DFT results

O-vacancy defect with NH added, near the a-Al2O3/a-In3GaZn2O8 heterointerface, 0.4 Å into the amorphous In3GaZn2O8 from interface 1 by r2SCAN (remark: one site in one model; one charge is only metastable; the glass itself may hold the carrier; includes a wider rearrangement of the stack; the same calculation in HSE06 missed its lab check) → transition level above valence band of amorphous In3GaZn2O8 (+4/+3) -0.31 eV
missing O atom with S added, near the boundary of amorphous HfO2 on amorphous In3GaZn2O8, 0.5 Å into the amorphous In3GaZn2O8 from interface 1 by TASK (remark: one site in one model; one charge is only metastable; the glass itself may hold the carrier; includes a wider rearrangement of the stack; the same calculation in HSE06 missed its lab check) → transition level above valence band of amorphous In3GaZn2O8 (+3/+2) -0.68 eV